## La6C2BiSb in Fm-3m
HSE06 results
isotropic Poisson ratio (VRH): 0.233
vL (polycrystal): 4.210 km s⁻¹
transverse sound velocity vt of the polycrystalline aggregate: 2.485 km s⁻¹
Debye temperature ΘD from the average sound velocity: 269.7 K